r²SCAN run on hexagonal GaN, B substitutional on Ga adjacent to a B substitutional on Ga (B_Ga–B_Ga), charge +1, C1 symmetry, local vibrational mode: the 3rd highest of 13 found about its light atoms, mostly of atoms other than the defect's B and B (remark: further local modes may be missing) finished: harm. freq. = 811 cm^-1
transition-state theory with Eckart tunneling on PBE0-D3(BJ)//ωB97X-D3(BJ) run on gas-phase oxidative addition Ir(MeCp) + H2S → IrH(MeCp)(SH) (remark: the same calculation in ωB97M-V missed its lab check on rates; in ωB97M-V at 300 °C it's limited by collisions, so only an upper bound; needs a change of spin, so may be far slower; overstated, as the saddle lies below the reactants; may be far slower at low pressure; strong spin-orbit coupling is left out) finished: common logarithm of the limiting high-pressure second-order rate constant in cm³/(molecule·s) at 100 °C via the triplet pathway = -9.4, common logarithm of the limiting high-pressure second-order rate constant in cm³/(molecule·s) at 200 °C via the triplet pathway = -9.3, common logarithm of the limiting high-pressure second-order rate constant in cm³/(molecule·s) at 300 °C via the triplet pathway = -9.3, common logarithm of the limiting high-pressure second-order rate constant in cm³/(molecule·s) at 400 °C via the triplet pathway = -9.3
r²SCAN on HSE06 geometries run on 4H-CSi, Cl substitutional on C adjacent to a P substitutional on Si (Cl_C–P_Si), 4H polytype, charge -1, spin 1/2, on the hexagonal site of C and the quasi-cubic site of Si, about C1 symmetry, nucleus: C with 4 Si at 1.84 to 1.89 Å, 1.84 Å from the atom with the most spin (remark: rough, as it's sensitive to the k-mesh; in a test radical the isotropic part was over 25% off the all-electron value) finished: A_iso(¹³C) = 26.2 MHz, ¹³C anisotropic hyperfine parameter b (A∥ = a + 2b) = 2.94 MHz
harmonic transition-state theory on RPBE//rev-vdW-DF2 run on the reaction AlH3(N(CH3)3)* → AlH2(N(CH3)3)* + H* on Al-terminated RuAl(100) precovered with 2.5 Me-amd per nm², 1.61 nm² cell, Me-amd: N,N'-dimethylacetamidinate (remark: any barrier to entering the layer is left out; may be too fast, as any rise to the separated fragments isn't counted) finished: log10(sr) at 300 °C, with sr the reactive sticking coefficient without blocking by the layer = -13.8